Computed values

rVV10 predicts that NbMo3SSe7 in P3m1 (+1.6% biaxial strain in the (0001) plane) has a calculated VBM–CBM gap of 0.00 eV.